compound & space group & method & remark & magnetic moment per atom [μB/atom] \\
\hline
Mg3CdZn12Te16 & I-4m2 & HSEsol & - & 0.00 \\
MgNi3B2 & #181 & r²SCAN & - & 0.00 \\
PbMg15Zn16S32 & #119 & r²SCANh & - & 0.00 \\
AgCu2AsTe4 & I-42m & r²SCANh & - & 0.00 \\
Cd3BeSe4 & I-42m & r²SCAN & - & 0.00 \\
Y4In2O & #11 & r²SCAN & the magnetic order is undecided & 0.04 \\
ZrFe3Si2 & #12 & r²SCAN & - & 0.00 \\
magnesium orthotellurate & #14 & r²SCAN & - & 0.00 \\
Ca2Ni3Ga5 & #72 & r²SCAN & - & 0.00 \\
SrLaAl3O7 & Cmm2 & r²SCAN+rVV10 & - & 0.00 \\
Ta3Te & #129 & rev-vdW-DF2 & - & 0.00 \\
FeB2O4 & #15 & HSE & - & 0.00 \\
Na4MnO4 & #2 & r²SCAN & the magnetic order is undecided & 0.33 \\
Sc8SbSi7O28 & #8 & r²SCAN0 & the magnetic order is undecided & 0.02 \\
UHfN2 & #166 & r²SCAN & the magnetic order is undecided & 0.53 \\
delafossite YCuO2 & #166 & HSE & - & 0.00 \\
zinc-blende ZnTe & - & HSEsol & - & 0.00 \\
GaAl31C16Se8S8 & P1 & r²SCANh & - & 0.00 \\
ZrSn2O6 & #136 & r²SCAN & - & 0.00 \\
SrPt3Ag2 & #191 & r²SCAN & - & 0.00 \\
CrAlSi & I4mm & r²SCAN & the magnetic order is undecided & 0.00 \\
HfFeAl & #63 & r²SCAN & - & 0.00 \\
Zn2Al2S5 & #5 & r²SCAN & - & 0.00 \\
SrZn7O8 & #156 & r²SCAN & - & 0.00 \\